With PBEsol, we obtain for neutral La_i in ScLa2Ge2 (P4/mbm) (relative to the pure elements, supercell of 30 atoms) a formation energy of 2.7 eV.
Calculations on a neutral Nb vacancy in NbAlC (P4/nmm) (48-atom cell, from the pure elements) with vdW-DF3-opt2 (remark: doubtful: it includes the strain energy of another functional's geometry) yield a formation energy of 3.5 eV.